An O vacancy (charge +1; the missing O was bonded to 1 In and 2 Ga; nearest metals In at 2.1 Å, Ga at 2.2 Å, Ga at 2.4 Å, Ga at 2.8 Å and Ga at 2.8 Å) in a-InGaO (In:Ga = 1:5) was studied in LAK on r2SCAN geometries (remark: not checked against measurements; a learned potential made the glass; this form is never the stable one in HSE06), where its standard deviation σ of the entire In, Ga and H hyperfine pattern in ESR equals 711.0 mT, its root-mean-square width of the entire electron spin resonance spectrum arising from indium, gallium and hydrogen hyperfine interactions (neglecting the nucleus that broadens it most) equals 6.3 mT and its effective fraction of the ~180-atom cell over which the spin is delocalised (participation ratio) equals 0.023. An O vacancy holding one H (charge 0; as H on metal; the missing O was bonded to 1 In, 1 Ga and 1 Zn; nearest metals Zn at 1.7 Å, Ga at 1.8 Å, In at 2.3 Å, Zn at 3.4 Å and Zn at 3.5 Å) in a-In–Ga–Zn–O with cation ratio In:Ga:Zn = 5:1:6 was studied in LAK on r2SCAN geometries (remark: not checked against measurements; a learned potential made the glass; it may ionize in a larger cell; this form is never the stable one in HSE06), where its standard deviation σ of the entire In, Ga and H hyperfine pattern in ESR equals 73.8 mT, its root-mean-square width of the entire electron spin resonance spectrum arising from indium, gallium and hydrogen hyperfine interactions (neglecting the nucleus that broadens it most) equals 11.7 mT and its effective fraction of the ~160-atom cell over which the spin is delocalised (participation ratio) equals 0.043.